AlSe3TeTlZn [No. 1], (001) biaxial strain, ε = -1% by r2SCAN -> E_strain 1.088 meV atom⁻¹, mean in-plane stress σ∥ (positive = tensile) -0.633 GPa
zinc metagermanate [No. 38], [010] axis strained uniaxially by +1.6% by rigid-ion Morse (force field) -> E_strain 2.182 meV atom⁻¹, uniaxial stress (+ tensile, − compressive) 3.142 GPa
NiPdPt8 [No. 83], (001) biaxial strain, ε = -1.6% by EAM (force field) -> E_strain 5.886 meV atom⁻¹, mean in-plane stress σ∥ (positive = tensile) -4.083 GPa
LiTe2V [No. 194], (0001) biaxial strain, ε = +2% by BEEF-vdW -> E_strain 5.308 meV atom⁻¹, mean in-plane stress σ∥ (positive = tensile) 2.021 GPa